Simulation summary

crystal, space group, case, theory, average DOS within approximately ±0.4 eV of the Fermi level [states/eV per atom]
monoclinic BaPd₅Au₇, "C2, no. 5", -, vdW-DF2, 0.487
TaW4MoN6, P3m1, "O substituting for N (site 2 of 6), 1 in 24", DFT-PBEsol, 0.639
monoclinic IrRuO₄, "P2₁/c, no. 14", -, revTPSS, 0.563
tetragonal KBa₃Nb₄O₁₂, "P4/mmm, no. 123", "point defect Cl_{O} (site 3 of 3), 1 out of 24", rev-vdW-DF2, 0.251